* dissociative attachment process e + ZrH₃Cl → H + ZrH₂Cl⁻ in the gas phase: PBE0-D3(BJ)//ωB97X-D3(BJ) (remark: not checked against measurements; a ground state's spin is unsure) thermochemical threshold Eth(0 K) 1.81 eV
* zinc-blende GaAs (space group F-43m), interstitial F, charge -1: r2SCAN isotropic on-site force constant of F 3.4 eV/Å²
* elemental ruthenium (space group P6₃/mmc, No. 194), impurity-diffusion jump of one tin atom into a neighboring ruthenium vacancy, 2.7 Å jump with fractional vector 1, 1, 0: RPBE + a wind-force scattering model (remark: the same calculation in r2SCAN missed its lab check; its sign is often wrong in transition metals) wind effective charge–resistivity product K for current along the hop direction (negative if the atom is pushed with the electrons) 85 μΩ·cm
* SiBr₃Cl/t-MoSi₂(112) (Si-terminated): RPBE//rev-vdW-DF2 (remark: the same calculation in rev-vdW-DF2 missed its lab check) Ead (negative = bound) 0.26 eV, formation energy w.r.t. HCl(g) + SiH₄(g) + HBr(g) + H₂(g) -2.39 eV
* gas-phase reaction ZnCpMe → ZnCp + Me: a collision-limit estimate on ωB97M(2)//PBE0-D3(BJ) (remark: not checked against measurements) maximum possible log10 k∞ at 200 °C, k∞ in s⁻¹ -15.5, maximum possible log10 k∞ at 300 °C, k∞ in s⁻¹ -9.5, maximum possible log10 k∞ at 400 °C, k∞ in s⁻¹ -5.4
* the asymmetric 22.6° grain boundary (13 -11 3)/(7 13 -9) (Σ13) in fcc Rh: LAK + Landauer transport (remark: the same calculation in r2SCAN missed its lab check) RA 0.384 fΩ m², average electron reflection coefficient, incident from the (13 1̄1 3) grain 47.4 %, average electron reflection coefficient, incident from the (7 13 9̄) grain 46.5 %, area-normalised Landauer conductance, G/A 1.222 ×10¹⁵ S/m²
* wurtzite GaN with Zn on 16.7% of the cation sites and Hf on 16.7% of the cation sites, (0001) film at 0% biaxial strain, one quasi-random Ga32Zn8Hf8N48 cell: r2SCAN+rVV10 (remark: not checked against measurements) electromechanical coupling factor kt² 7.4 %
* NaAuGe (space group Imm2, No. 44), r2SCAN structure, axes a < b < c: PBEsol + Boltzmann transport with a constant mean free path (remark: the same calculation in r2SCAN missed its lab check; so anisotropic that a polycrystal's value can lie far from the mean) apparent carrier density 1/(e·abs(⟨RH⟩)) at 295 K 2.32 ×10²² cm⁻³, Hall mobility per nanometre of carrier mean free path (T = 295 K) 1.41 cm²/(V s)
* abstraction of one CH₃CH(CH₂)CH₃ ligand from Al(CH₃CH(CH₂)CH₃)3Cl* by RhCl₂* to yield Al(CH₃CH(CH₂)CH₃)2Cl* and Rh(CH₃CH(CH₂)CH₃)Cl₂* on Al/Rh-terminated RhAl(110): harmonic transition-state theory on RPBE//rev-vdW-DF2 (remark: a much lower path may exist; further bonds break past the saddle) log10(kf/s⁻¹) at 200 °C, per site at unit coverages -1.2, log10(kf/s⁻¹) at 300 °C, per site at unit coverages 1.3, log10(kf/s⁻¹) at 400 °C, per site at unit coverages 3.1
* monoclinic (P21/c) Hf0.5Zr0.5O2 with La on 6.25% of the cation sites and compensating vacancies on 1.56% of the O sites, clamped to the polar phase's (111) plane at 0% biaxial strain, in its own lowest orientation, one quasi-random Hf15Zr15La2O63 cell: r2SCAN+rVV10 (remark: the monoclinic phase is strongly distorted) O effective coordination number 3.3, average length of bonds to O 2.123 angstrom
* chd adsorbed on Mo(110), chd: 1,3-cyclohexadiene: r2SCAN+rVV10//rev-vdW-DF2 (remark: the same calculation in rev-vdW-DF2 missed its lab check) Ead (negative = bound) -3.04 eV, formation energy w.r.t. CH₄(g) + H₂(g) 4.35 eV
* Si(100)-(2×1), with one H on each dimer atom, band of the skeletal bend at N bonded to two C and Hf (mixed with the skeletal bend at Hf bonded to five C, two N and Si; motion of the slab's own bonds; 2 modes per cell) at the reacting site after the step Si-H* + HfCp(NMe2)3 → Si-Hf(C5H5)(NMe2)2* + HNMe2, 1.2 nm² cell: rev-vdW-DF2 (remark: the product may have lower forms; less sure, as it couples to atoms that were held) intensity-weighted harmonic frequency ΣI_iω_i/ΣI_i 323 1/cm